First-principles data

Mo$_2$SSe$_2$Te (P2$_1$/m), free-standing 2D crystal, 1L by DFT-PBE → m$_e$* 0.56 m_e
BaSrPb$_2$O$_6$ (Imm2) by DFT-PBEsol → m$_e$* 0.46 m_e
ordered BaTe$_{0.5}$S$_{2.5}$ (Cmm2) by DFT-PBEsol → m$_e$* 0.43 m_e
boron nitride (BN) (P$\bar{6}$m2) by DFT-PBE (remark: doubtful) → m$_e$* 0.81 m_e
SnO2 (P63mc) by DFT (LDA) → m$_e$* 0.24 m_e; vs experiment: SnO2 (P42/mnm): electron mass = 0.3 m_e (density-of-states)
NaLi3Sb2Nb2O12 (R3) by DFT-PBE → m$_e$* 0.70 m_e
Zn3CdCl8 (R-3m) by GLLB-SC → m$_e$* 0.43 m_e
magnesium chloride (MgCl$_2$) (Pmma), free-standing 2D crystal, number of layers: 3 by rev-vdW-DF2 → m$_e$* 0.36 m_e
lithium sodium carbonate (NaLiCO$_3$) (C2/m) by DFT-PBE → m$_e$* 0.71 m_e
1T-hafnium diselenide, free-standing 2D crystal, number of layers: 4 by PBE+D3(BJ) → m$_e$* 0.33 m_e
NaLiAg6I8 (F-43m) by PBE+D3(BJ) → m$_e$* 0.22 m_e
MgCdZn8Se10 (Pm) by DFT (LDA) → m$_e$* 0.09 m_e
ScInAlN$_3$ (P3m1) by DFT-PBE → m$_e$* 0.53 m_e
matlockite-type SrFI, free-standing 2D crystal, 1L by DFT (LDA) → m$_e$* 0.32 m_e
InAl$_2$GaP$_4$ (Cm) by DFT-PBE → m$_e$* 0.22 m_e
PbAl$_2$SnO$_6$ (R3) by mBJ → m$_e$* 0.67 m_e